DFT results

ωB97M-V/SMD//B3LYP-D4 gives the first saddle point on the aqueous acid-hydrolysis path with H3O⁺ for In-P bond cleavage in the InP model cluster In(OH)2(H2O)-PH2 (2 further explicit waters, etchant at 1 mol/L, hydrolysis; at this point: 3 H transfers) a Wiberg index of the scissile In–P bond to the leaving group of 0.73, an intrinsic atomic orbital (IAO) charge on the In center of 1.45 e and a net atomic charge of the leaving P from IAO population analysis of -0.04 e.